When Fe migration along the Σ5 (210)[001] symmetric tilt grain boundary in fcc Cu is calculated with DFT (r2SCAN) (remark: this method missed its lab check; may depend on the cell's width), the activation energy including any defect formation (along [001]) is 0.86 eV, the activation energy including any defect formation (along [1-20]) is 0.88 eV, the activation energy in the easiest direction minus the bulk's is -1.07 eV and the activation energy in the easiest direction minus the bulk's, plus the segregation energy is -1.15 eV.

When GB diffusion of Si in bcc Mo (along the Σ5(310)[001] STGB) is calculated with RPBE (remark: the same calculation in r2SCAN missed its lab check), the activation energy including any defect formation (along [001]) is 1.99 eV, the activation energy including any defect formation (along [1-30]) is 1.99 eV, the activation energy in the easiest direction minus the bulk's is -1.79 eV and the activation energy in the easiest direction minus the bulk's, plus the segregation energy is -2.32 eV.

When Ag migration along the Σ5 (310)[001] symmetric tilt grain boundary in fcc Au is calculated with DFT (PBEsol) (remark: the same calculation in r2SCAN missed its lab check), the activation energy including any defect formation (along [001]) is 0.82 eV.

When Al self-diffusion in the Σ5 (210)[001] symmetric tilt GB of fcc Al is calculated with RPBE (remark: the same calculation in r2SCAN missed its lab check), the activation energy including any defect formation (along [001]) is 0.49 eV and the activation energy including any defect formation (along [1-20]) is 0.64 eV.

We ran RPBE on boundary diffusion of O in hcp Ru along the (11$\bar{2}$1)[1$\bar{1}$00] symmetric tilt boundary (remark: the same calculation in r2SCAN missed its lab check) and found that its activation energy including any defect formation (along [1-100]) is 0.88 eV, its activation energy including any defect formation (along [11-2-6]) is 0.88 eV, its activation energy in the easiest direction minus the bulk's is -0.10 eV and its activation energy in the easiest direction minus the bulk's, plus the segregation energy is -0.67 eV.

We ran RPBE on F diffusion along the Σ3 (112)[1-10] symmetric tilt grain boundary in bcc W (remark: the same calculation in r2SCAN missed its lab check) and found that its activation energy including any defect formation (along [1-10]) is 1.44 eV, its activation energy including any defect formation (along [11-1]) is 1.27 eV, its activation energy in the easiest direction minus the bulk's is 0.13 eV and its activation energy in the easiest direction minus the bulk's, plus the segregation energy is -0.91 eV.